Within r2SCAN, harmonic, SrLa5Ga5HfO18 (space group P3) is found to have a lowest zone-centre optical mode frequency calculated with r2SCAN (negative if imaginary) of -26 1/cm, a highest Γ-point phonon frequency without LO-TO splitting (r2SCAN) of 806 1/cm, a lowest phonon frequency at cell-doubling wave vectors from r2SCAN (negative values denote imaginary modes) of 31 1/cm, a most negative vibrational frequency with the r2SCAN meta-GGA (0 if all frequencies are real) of -26 1/cm and a highest frequency in the r²SCAN phonon dispersion of 809 1/cm.